Calculated properties

[mBEEF] ZrNbFe4 in F-43m (remark: doubtful: it includes the strain energy of another functional's geometry): formation energy = -0.13 eV per atom
[WC] Cs4Te3Se3 in P1 (remark: doubtful: it includes the strain energy of another functional's geometry): formation energy = -0.82 eV per atom